First-principles data

| Crystal | Symmetry | Functional | Frequency of the strongest IR mode [1/cm] | Intensity of the strongest IR band [km/mol] | Total infrared absorption intensity [km/mol] | Highest polar longitudinal optical phonon frequency [1/cm] |
|---|---|---|---|---|---|---|
| CaPtTeO6 | P312 | DFT-r2SCAN | 512 | 2746 | 4926 | 692 |
| InGe2NbO8 | I-4m2 | DFT-r2SCAN | 697 | 4635 | 11673 | 898 |
| Al4 Cu1 In1 Se8 | C2 | DFT-r2SCAN | 300 | 866 | 4041 | 417 |
| As2 Ca1 O6 | P-31m | DFT-r2SCAN | 531 | 2786 | 6005 | 786 |
| In1 S4 Sc1 Zn1 | Imma | DFT-r2SCAN | 231 | 1116 | 3754 | 386 |
| B1 Bi1 Ni2 O10 P2 | P21/m | r2SCAN+U and HSE06 | 1014 | 2204 | 13471 | 1192 |
| Ag2 As1 In1 S4 | P1 | DFT-r2SCAN | 289 | 430 | 2654 | 346 |
| CrSnMoO6 | P42nm | r2SCAN+U and HSE06 | 437 | 3055 | 11436 | 785 |
| K1 Na2 O9 P3 | P-1 | DFT-r2SCAN | 1297 | 1134 | 6915 | 1352 |
| Ga3 N4 Sc1 | Cm | DFT-r2SCAN | 490 | 2383 | 8222 | 739 |
| Al1 Cr1 O3 | R-3 | r2SCAN+U and HSE06 | 545 | 1759 | 4211 | 824 |
| Ca1 Mn1 O6 Te1 | P-31c | r2SCAN+U and HSE06 | 489 | 3004 | 6549 | 739 |
| Ir1 P2 Si3 | P1 | DFT-r2SCAN | 481 | 203 | 1587 | 555 |
| Fe2 O12 Se4 Sr1 | P2/m | r2SCAN+U and HSE06 | 634 | 3157 | 14935 | 886 |
| GaO | Immm | DFT-r2SCAN | 211 | 570 | 1363 | 616 |
| Mn2 O6 Sn1 Ti1 | R3 | r2SCAN+U and HSE06 | 356 | 3989 | 11124 | 736 |